According to PBEsol+DMFT, Ca3MnN3 in Cmcm has a largest persistent d-electron local moment in the paramagnet of 2.033 Bohr magnetons and a largest equal-time local magnetic moment of any d shell of 2.477 Bohr magnetons.

At the AM05 level, MnCo(10-10) surface in P-3m1 (4.2 Å film) (remark: doubtful: it includes the strain energy of another functional's geometry) shows a surface energy of 3.36 J m-2.

According to r²SCAN+D4, SrIn8 in I4/mmm has a theoretical band gap Eg of 0.00 eV.

At the DFT (PBEsol) level, the (110) surface of Co2Si in Pnma (4.4 Å film) shows a near-Fermi-level density of states (DOS, window half-width ≈ 0.2 eV) of 1.280 states/eV per atom, a degree of spin polarisation around EF of -48.90 % and a maximum spin magnetic moment on a single atom of 1.203 Bohr magnetons.

According to DFT (PBEsol), In substituting for Sn in ScAgSn in P63mc (1 in 12) (remark: doubtful) has a substitution energy E_sub of 0.55 eV.

At the HSE06 hybrid DFT level, chalcopyrite-ordered GaAs0.5Sb0.5(110) surface (8.4 Å film) shows an IP of 5.10 eV.

According to MACE-MPA-0 (machine-learned potential), ordered W0.5Mo0.5(100) surface in P4/nmm (11.1 Å film) has a surface energy of 3.04 J m-2.

At the HSE06 hybrid DFT level, Ir5Pt(110) surface in P4/mmm (5.8 Å film) (remark: doubtful: it includes the strain energy of another functional's geometry) shows a surface energy of 3.11 J m-2.

At the r2SCAN meta-GGA level, the (10-10) surface of Ta2Nb in P-3m1 (16.1 Å film) shows a near-Fermi-level density of states (DOS, window half-width ≈ 0.2 eV) of 1.358 states/eV per atom.

At the PET-OMat-S (machine-learned potential) level, neutral antisite silver on the aluminum sublattice (Ag_Al) (12-fold site) in YAg4Al8 in C2/m (26-atom cell, from the pure elements) shows a defect formation energy of -0.35 eV.

At the DFT (PBEsol) level, ScPdSi(001) surface in Pnma (14.9 Å film) shows a surface energy of 1.97 J m-2.

According to HISS, a substitutional iron impurity at the rhodium site (Fe_Rh) (site 4 of 5) in Ru7Rh5 in P3m1 (20% Fe) has a maximum spin magnetic moment on a single atom of 3.587 Bohr magnetons.

At the MACE-MPA-0 (machine-learned potential) level, neutral antisite copper on the zinc sublattice (Cu_Zn) in Ti3CuZn2 in P4/mmm (24-atom cell, from the pure elements) shows a defect formation energy of 0.36 eV.

At the r²SCAN+rVV10 level, Cu substituting for Bi in SrBi2O6 in P-31m (1 in 6) shows a substitution energy E_sub of 3.79 eV.

According to r2SCAN meta-GGA, neutral antisite iodine on the molybdenum sublattice (I_Mo) in Mo3Se3I in R-3 (28-atom cell) has an average outward breathing displacement of the defect's nearest neighbours of 0.232 Å and a maximum host-atom displacement of 0.881 Å.

At the DFT (PBEsol) level, a neutral Mn vacancy in MgMnC2O6 in R-3 (40-atom cell) shows a total spin moment ms of the cell of 13 Bohr magnetons and a maximum spin magnetic moment on a single atom of 3.900 Bohr magnetons.

At the r²SCAN+D3(BJ)-ATM level, ThOI2 in R3m shows a mh* (harmonic average over directions) of 0.531 m0.

At the r2SCAN meta-GGA level, the neutral gallium vacancy (V_Ga) in In4Ga2PAs5 in C2 (36-atom cell, from the pure elements) (remark: doubtful) shows a defect formation energy of 3.71 eV.

According to DFT (PBEsol), In4Al2P2SbAs3 in Pm has a mean atomic volume of 26.3 Å^3/atom.

According to HISS, the (110) surface of TiTaPtAl3 in Amm2 (8.2 Å film) has a near-Fermi-level density of states (DOS, window half-width ≈ 0.2 eV) of 0.386 states/eV per atom.

According to HSE06 hybrid DFT, the (110) surface of CeSiO4 in I41/amd (9.9 Å film) has a theoretical Eg (direct) of 3.403 eV.

According to r2SCAN meta-GGA, BaSiP2O8 in C2/m has a theoretical largest Eg near the Fermi energy of 6.219 eV and a theoretical ε(lowest unoccupied) − ε(highest occupied) of 6.219 eV.

At the HSE06 hybrid DFT level, the (100) surface of Ba5SSe4 in Immm (6.9 Å film) shows an IP of 3.99 eV.

According to DFT (PBEsol), a substitutional magnesium impurity at the cadmium site (Mg_Cd) (3-fold site) in NaCd4As3 in R-3m (1 in 16) has a substitution energy E_sub of -0.91 eV.